Q: What does rev-vdW-DF2 give for SnIn4Se7 in P-3m1?
A: The shear modulus (Hill average) is 17.61 GPa, the Young's modulus (Hill average) is 45.79 GPa, the elastic constant C11 is 83.88 GPa, the elastic constant C12 is 35.39 GPa, the elastic constant C13 is 22.94 GPa and the elastic constant C33 is 40.96 GPa.

Q: What does r²SCAN give for Mg2HgSSe2 in Cmc21?
A: The shear modulus (Hill average) is 16.83 GPa, the Young's modulus (Hill average) is 45.63 GPa, the Poisson's ratio (Hill average) is 0.356, the longitudinal speed of sound in a polycrystal is 4.013 km/s and the transverse speed of sound in a polycrystal is 1.899 km/s.